DFT results

rev-vdW-DF2 predicts that HCHO on (CH3)3CN-precovered Mo(110) (2.9 (CH3)3CN/nm²) (1.75 nm² cell) has a shortest C–Mo bond length between adsorbate and surface of 2.26 Å, a shortest H–Mo bond length between adsorbate and surface of 2.05 Å, a shortest O–Mo bond length between adsorbate and surface of 2.12 Å, a max. C-H bond length (adsorbate) of 1.16 Å and a d(C–O) in the adsorbate of 1.44 Å.